SevenNet-0 (machine-learned potential) run on Al2NiIr2Ru3 (P4/mmm) finished: elastic tensor component C44 = 89.77 GPa, Voigt-Reuss-Hill Poisson ratio ν_VRH = 0.367, longitudinal wave velocity of the polycrystalline aggregate = 5.100 km/s, isotropic aggregate V_S = 2.334 km/s, Debye characteristic temperature from elastic data = 327.6 K